Calculated properties

V₂CuGa₄(110) surface [No. 127] by r2SCAN -> work function 3.95 eV
KAs₃O₆ [No. 82] by HSE06 -> calculated band gap 5.46 eV
La2AgPO2 [C2/m] by DD-r2SCANH with spin-orbit coupling -> calculated band gap 1.57 eV
ordered ZrGe₀.₅Si₁.₅(102) surface [No. 38] by the study of adsorption in HSE06+D4 (starting from r2SCAN's structures) -> adsorption energy of H by HSE06+D4 -0.69 eV